We ran r²SCAN + Landauer transport on interstitially dissolved C at the 61.9° Σ17 asymmetric boundary between (1 -5 5) and (-7 -1 1) grain faces in bcc Mo (MLIP stability rank 27/64 (rank 1 most stable), solute coverage 0.71 atoms/nm²) (remark: this method missed its lab check on pure metals' clean boundaries) and found that its specific resistance added to the clean boundary's is -0.011 fΩ m², its specific resistance is 0.941 fΩ m², its mean electron reflection probability (incident from the (1 -5 5) grain) is 51.8 %, its mean electron reflection probability (incident from the (-7 -1 1) grain) is 54.4 % and its Landauer conductance per area is 0.5642 ×10¹⁵ S/m².
We ran LAK + Landauer transport on the fcc Cu Σ9 (221)[1-10] symmetrical tilt grain boundary containing Mg (substitutional solute on the Cu site, 2.61 atoms nm⁻²) (remark: the same calculation in r2SCAN missed its lab check on pure metals' clean boundaries; may not be converged) and found that its specific resistance added to the clean boundary's is -0.017 fΩ m², its specific resistance is 0.238 fΩ m², its mean electron reflection probability is 21.3 % and its Landauer conductance per area is 0.8960 ×10¹⁵ S/m².
We ran LAK + Landauer transport on interstitial-site C at the 86° asymmetric boundary joining (8 -9 1 5) and (4 -3 -1 -15) grain surfaces in Ru (hcp) (MLIP stability rank 1/84 (rank 1 most stable), solute coverage 0.97 atoms/nm²) (remark: the same calculation in r2SCAN missed its lab check on pure metals' clean boundaries) and found that its specific resistance added to the clean boundary's is 0.011 fΩ m², its specific resistance is 0.833 fΩ m², its mean electron reflection probability (incident from the (8 -9 1 5) grain) is 54.8 %, its mean electron reflection probability (incident from the (4 -3 -1 -15) grain) is 60.7 % and its Landauer conductance per area is 0.6940 ×10¹⁵ S/m².